When Pd/Si-terminated Fe2P-type Pd2Si(0001) with 8.3 O atoms per nm², deposited at random and annealed (mean of 2 samples, cut with its top layer 1.75 Å above the next (Pd/Si) layer, termination variant 1, 145 Å² surface cell) is calculated with r²SCAN, the mean Pd-O nearest-neighbour distance for bonds between added atoms and the substrate is 2.23 angstrom and the mean Si-O nearest-neighbour distance for bonds between added atoms and the substrate is 1.64 angstrom.